Calculated properties

wurtzite ZnO (P6_3mc), S_O–Sn_Zn pair, charge +2, C3v symmetry, local vibrational mode: the 2nd highest of 2 found about its light atoms, 2-fold degenerate, in a phonon gap; HSE06 at r2SCAN's lattice (remark: its lab check passed, but had no case like this; further local modes may be missing); harmonic vibrational wavenumber 330 cm^-1
1 ML H(fcc)/Ru(0001), reacted Mo(NMe2)4 (turned into C8H25MoN4 (with H from the slab, on Ru)), surface concentration Γ = 0.99 nm⁻²; r2SCAN on r2SCAN+rVV10 geometries (remark: other products may be lower); Φ (with adsorbate) 2.97 eV
Cl substituting for Co at the coincidence interface of B20 CoSi(001) with Ta-terminated WC-type TaN(0001), one solute atom per 1.54 nm², matched at 8:21 surface cells, rotated by 0°, TaN strained by -0.5% and -1.5%; RPBE (remark: not checked against measurements; an idealized interface, with no sites tried inside the TaN; the interface was relaxed in a higher electronic state); minimum segregation energy over all sites, relative to a substitutional site in bulk CoSi (negative if bound) -2.93 eV
Zr2Zn (I4/mmm); optB88-vdW//rev-vdW-DF2 (remark: not checked against measurements; has imaginary modes); ΔfH at T = 298 K within the harmonic approximation -0.186 eV per atom
BN (F-43m), Ru_B; DD-RSH-CAM; nearest-neighbour Ru–N distance, charge state +2 1.79 angstrom; Ru off-site displacement, q = +2 0.03 angstrom; nearest-neighbour Ru–N distance, charge state +1 1.82 angstrom; Ru off-site displacement, q = +1 0.02 angstrom; nearest-neighbour Ru–N distance, charge state 0 1.85 angstrom; Ru off-site displacement, q = 0 0.10 angstrom
bare amorphous InGaZnO4, intact adsorbed SiF4, coverage 0.86 per nm²; r2SCAN on r2SCAN+rVV10 geometries (remark: one small patch, and a learned potential made the glass); vacuum level with the adsorbate relative to that of the adsorbate-free surface 0.55 eV
two-atom system of uncharged Na and Ta in free space, lowest-energy electronic solution found, vs. two non-interacting atoms; scalar-relativistic PBE0 (remark: not checked against measurements; lacks spin-orbit coupling, which matters here); energy relative to the separated atoms at R = 1.5 Å 12.23 eV; energy relative to the separated atoms at R = 1.6 Å 8.410 eV; energy relative to the separated atoms at R = 1.8 Å 4.179 eV; energy relative to the separated atoms at R = 2 Å 2.076 eV; energy relative to the separated atoms at R = 2.2 Å 0.723 eV; energy relative to the separated atoms at R = 2.4 Å -0.063 eV
water-solvated cation C6H10N3O2⁺, singlet, protonated at amine N and ring N ×2; ligand, in any protonation state: L-histidinate; B3LYP-D4/C-PCM with no outer waters; bond length r(N-H) at the H bearing the most positive charge 1.021 angstrom; zero-point vibrational energy (ZPVE) 460.3 kJ/mol
Rh (Fm-3m), As_Rh; RPBE + defect scattering theory; residual resistivity increase per at.% of defects, dilute limit 3.87 μΩ cm per at.%
gas-phase reaction Sn(NEt2)4 + NH3 → Sn(NH2)(NEt2)3 + HNEt2; ωB97M(2)//PBE0-D3(BJ) (remark: not checked against measurements); enthalpy of reaction at 298 K -3.3 kJ/mol
hydroxylated α-cristobalite SiO2(101) (single silanols, 4.9 OH/nm²), N atom (in C8H19HfN2; bonded to 2 C and Hf; accepting an H bond from O) of the adsorbed product of the step O-Hf(NEt2)3* → O-Hf(NEt2)(NEtCHMe)* + HNEt2 (earlier: Hf(NEt2)4 binds at O-H and loses NEt2 as HNEt2), surface concentration Γ = 0.61 nm⁻²; PBEsol ΔSCF on r2SCAN+rVV10 geometries (remark: not checked against measurements; the product may have lower forms); core-level N 1s binding-energy shift (relative to N bonded to 2 C and Hf in gaseous Hf(NEt2)4) 0.48 eV
gas-phase ion-pair formation e⁻ + V(OMe) → V⁺ + OCH3⁻ + e⁻; CCSD(T)//ωB97X-D3(BJ) (remark: not checked against measurements); thermochemical reaction threshold ΔE(0 K) 9.20 eV
α-Al2O3 (R-3c), Cu_Al, charge -1, spin 1/2, about C1 symmetry, nucleus: O with 3 Al at 1.83 to 1.94 Å and 1 Cu at 1.92 Å, 1.92 Å from the atom with the most spin, mean of 2 alike; r2SCAN on HSE06 geometries (remark: in a test radical the isotropic part was over 25% off the all-electron value); ¹⁷O Fermi contact term -47.7 MHz; ¹⁷O axial hyperfine parameter b with A∥ = a + 2b -15.8 MHz
TiSi2 (Fddd), isolated [001] wire in vacuum, 0.79 nm in diameter,, axes chosen so that a < b < c, 30-atom Ti10Si20 repeat unit; r2SCAN (remark: partly reconstructed from the ideal cut); broadened density of states at the Fermi level (EF in the band gap) 0.106 states/(eV atom)
gas-phase dissociative electron attachment e⁻ + HfCl3(OEt) → HfCl3⁻ + OEt; B2GP-PLYP-D3(BJ)//ωB97X-D3(BJ) (remark: not checked against measurements; a structure keeps a stray imaginary mode); thermochemical reaction threshold ΔE(0 K) 4.17 eV
the aqueous equilibrium [Hf(OH)4(H2O)2] ⇌ [Hf(OH)5(H2O)]⁻ + H⁺; ωB97M-V/C-PCM//B3LYP-D4 with no outer waters and a literature proton hydration energy (remark: the same calculation in ωB97M-V/SMD missed its lab check); pK_a at 25 °C 7.8
bare Cu(111), C atom (bonded to 3 H and C) of intact adsorbed acetic acid, coverage 1.14 per nm²; r2SCAN ΔSCF on r2SCAN+rVV10 geometries (remark: the hole is probably overscreened in this small cell; a charge-transfer final state, so the main line may lie higher); binding energy Eb of the carbon 1s level with respect to the Fermi energy after calibration to one experimental line 286.27 eV
gas-phase metathesis Si(CH3)3(N(CH3)2) + BH3 → SiH(CH3)2(N(CH3)2) + BH2CH3; transition-state theory with Eckart tunneling on PW6B95-D3(BJ)//ωB97X-D3(BJ) (remark: not checked against measurements); decadic logarithm of the reaction rate constant in cm³ per molecule per second at 100 °C in the high-pressure limit -19.0; decadic logarithm of the reaction rate constant in cm³ per molecule per second at 200 °C in the high-pressure limit -18.1; decadic logarithm of the reaction rate constant in cm³ per molecule per second at 300 °C in the high-pressure limit -17.4; decadic logarithm of the reaction rate constant in cm³ per molecule per second at 400 °C in the high-pressure limit -17.0
Mo (Im-3m), free-standing 2.9 nm thick (110) film, 13 atomic layers, 300 K, current along [1-1-1]; RPBE on rescaled r2SCAN geometries (remark: not checked against measurements); ballistic conductance per width G/W at -0.2 eV relative to the Fermi level 43.8 G₀/nm; ballistic conductance per width G/W at -0.1 eV relative to the Fermi level 46.0 G₀/nm; ballistic conductance per width G/W at +0.1 eV relative to the Fermi level 49.9 G₀/nm; ballistic conductance per width G/W at +0.2 eV relative to the Fermi level 53.9 G₀/nm
an isolated pair of neutral Co and W atoms, lowest electronic state found, relative to the separate atoms; scalar-relativistic r2SCAN (remark: not checked against measurements); energy relative to the separated atoms at R = 0.7 Å 698.9 eV; energy relative to the separated atoms at R = 0.8 Å 386.5 eV; energy relative to the separated atoms at R = 0.9 Å 220.6 eV
interstitial O in amorphous In-Ga oxide (In:Ga = 2:1), charge -2, as an oxide ion, with O bonded to Ga at 1.93 Å, In at 2.21 Å, In at 2.22 Å, In at 2.52 Å; r2SCAN (remark: a learned potential made the glass); highest harmonic wavenumber of the defect with the host atoms frozen 546 cm^-1; AIM charge q(O) of that atom -1.32 e
monoclinic (P21/c) HfO2 with Zr on 25% of the cation sites, with the dopants filling adjacent cation planes in turn, normal to the polar phase's a axis, stress-free, Hf24Zr8O64 cell; HSE06 (remark: not checked against measurements); average ion-clamped dielectric constant ε∞ 4.33
amorphous HfO2 surface with an OH density of 6.7 nm⁻², reaction O-[C4H12NSi]* + HfI4 → O-HfI3* + [C4H12NSi]I at a full inhibitor layer of bis(dimethylamino)dimethylsilane (bound by SiMe2(NMe2)2 + H* → SiC4H12N* + C2H7N; 1.7 per nm²), 1.19 nm² surface unit cell; optB88-vdW//r2SCAN+rVV10 (remark: not checked against measurements; one patch of a glass that a learned potential made); energy of the adsorbed products relative to the separated reactants -0.40 eV; ΔE_rxn (separated reactants → separated products) 0.01 eV
aqueous Si-Si bond oxidation reaction SiF3-Si(SiH3)3 + H2O2 (cluster model of silicon), 3 more waters included explicitly, 1 mol dm⁻³ etchant, oxidation proceeds stepwise; PBE0-D3(BJ)/SMD//B3LYP-D4 (remark: this method missed its lab check); Gibbs free energy of the reactant complex relative to the separated reactants at 25 °C 33.9 kJ/mol; activation free energy ΔG‡ from the isolated reactants to TS1 at 25 °C (H transfer with formation of the Si-O bond) 31.6 kJ/mol; relative Gibbs energy of the intermediate adduct (25 °C, separated reactants taken as zero) 26.8 kJ/mol; ΔG(TS2) vs. separated reactants (Si–O formation, Si–Si and O–O scission, H transfer, 25 °C) 42.2 kJ/mol; G_rel of the product complex (25 °C, reference: infinitely separated reactants) -469.9 kJ/mol